ordered Sn0.5Ge0.5O2 (Pmn2_1) was studied in GGA-PBEsol, where its calculated smallest direct gap equals 0.975 eV.